DFT results

DFT-LDA predicts that Y₆Ge₂Te₃Se [C2] (remark: doubtful: it includes the strain energy of another functional's geometry) has a ΔE_mix vs. Immm Y₃GeTe₂ and Immm Y₃GeSe₂ of 11.75 meV per atom.